First-principles data

transition-state theory on RPBE//r2SCAN+rVV10 run on α-cristobalite SiO₂(101) slab terminated by 4.9 single Si–OH groups per nm² of surface, etch step (*CH2)SiF3 + HCl(g) → *CH3 + SiClF3(g) (HCl breaking the last Si-C back bond), in-plane cell area of 1.63 nm² (remark: r2SCAN+rVV10 missed its lab check on barriers) finished: log base 10 of the number of barrier crossings per second per open site from the gas at 25 °C and 1 Torr = -33.3, log base 10 of the number of barrier crossings per second per open site from the gas at 250 °C and 1 Torr = -18.1, log base 10 of the number of barrier crossings per second per open site from the gas at 600 °C and 1 Torr = -10.0, log10 of the elementary-step rate constant in s⁻¹ from the adsorbed state at T = 25 °C = -25.6
transition-state theory on HSE06-D3(BJ)//r2SCAN+rVV10 run on Ge(100)-(2×1), with one H on each dimer atom, etch step (*Ge)2Ge(OH)2 + H2O(g) → (*Ge)Ge(OH)3 + *GeH (H2O breaking the Ge-Ge back bond; once the site has reacted with 1 H2O), 1.28 nm² cell (remark: r2SCAN+rVV10 missed its lab check on barriers) finished: log base 10 of the number of barrier crossings per second per open site from the gas at 25 °C and 1 Torr = -16.8, log base 10 of the number of barrier crossings per second per open site from the gas at 250 °C and 1 Torr = -8.4, log base 10 of the number of barrier crossings per second per open site from the gas at 600 °C and 1 Torr = -3.8, log10 of the elementary-step rate constant in s⁻¹ from the adsorbed state at T = 25 °C = -13.2, log10 of the elementary-step rate constant in s⁻¹ from the adsorbed state at T = 250 °C = -1.9, log10 of the elementary-step rate constant in s⁻¹ from the adsorbed state at T = 600 °C = 4.1